Calculated properties

crystal & space group & theory & bulk elastic modulus [GPa] \\
\hline
Ni2AgSn & Fm-3m, no. 225 & LDA & 175 \\
GaAlNP & Pmm2 & r²SCAN & 128 \\
LiCuH2 & P4/mmm, no. 123 & MACE-MPA-0 (machine-learned potential) & 68 \\
HfZrN2 & P4/mmm & PBE & 260 \\